Calculated properties

We ran DFT-PBEsol on W₄MnFeB₄ [#83] and found that its D_calc is 14.25 g/cm³, its nearest-neighbor distance averaged over all atoms is 2.126 Å, its unit-cell edge length a is 5.726 Å, its unit-cell edge length c is 3.161 Å and its average distance from the W site to its 6 nearest neighbors is 2.322 Å.
When Ta₂TiSi₆ [#21] is calculated with DFT-PBE, the D_calc is 7.335 g/cm³, the nearest-neighbor distance averaged over all atoms is 2.576 Å, the unit-cell edge length a is 4.775 Å, the unit-cell parameter b is 8.301 Å, the unit-cell edge length c is 6.605 Å and the average distance from the Ti site to its 10 nearest neighbors is 2.692 Å.
We ran DFT-PBE on KAgIn₂Te₄ [#82] and found that its D_calc is 4.619 g/cm³, its nearest-neighbor distance averaged over all atoms is 2.911 Å, its unit-cell edge length a is 7.177 Å, its unit-cell edge length c is 12.38 Å and its average distance from the Te site to its 3 nearest neighbors is 2.872 Å.
We ran DFT-PBEsol on SrSnO2 [P4mm] and found that its D_calc is 5.838 g/cm³, its nearest-neighbor distance averaged over all atoms is 2.255 Å, its unit-cell edge length a is 4.109 Å, its unit-cell edge length c is 4.016 Å and its average distance from the Sr site to its 4 nearest neighbors is 2.444 Å.